Crystal & Space group & System & Method & Magnetic moment of Ag [μB] \\
\hline
cubic Ni & Fm$\bar{3}$m, No. 225 & solute element Ag at the (111)-oriented free surface, surface: unreconstructed (557), step type: A, terrace width: 12.0 Å, step length per Ag: 7.3 Å, site: step-attached adatom & GGA-PBEsol & 0.0 \\